Simulation summary

Si(100)-(2×1), with one H on each dimer atom, band of the antisymmetric Si-Cl stretch of Cl bonded to Si (one mode per cell) at the reacting site after the step Si-H* + Si(nPr)Cl3 → Si-Si(nPr)Cl2* + HCl, 1.2 nm² cell / rev-vdW-DF2 (remark: not checked against measurements; the product may have lower forms) / IR intensity per cell with the field normal to the surface 3.6 km/mol
(101)-oriented alpha-cristobalite SiO<sub>2</sub> with 4.9 Q3 Si-OH surface sites per nm², band of the antisymmetric C-H stretch of CH2 bonded to two C (mixed with the antisymmetric C-H stretch of CH3 bonded to C; one mode per cell) at the reacting site after the step O-H* + Si(nPr)(OMe)3 → O-Si(nPr)(OMe)2* + MeOH, 1.6 nm² cell / DFT-PBEsol (remark: not checked against measurements; the product may have lower forms; rough, from few k-points) / infrared band strength per cell, summed over the two in-plane axes 4.9 km/mol